Simulation summary

In$_{3}$As$_{2}$Sb (Cmc2$_{1}$), (1 1 0) face, film thickness 8.6 Å
functional: HISS+SOC
electron affinity (EA): 3.71 eV

GaNiRhMn (F-43m), neutral Ga on the Ni site (Ga$_{Ni}$), 32-atom simulation cell, with respect to the elemental phases
functional: r2SCAN meta-GGA
energy of formation: 1.16 eV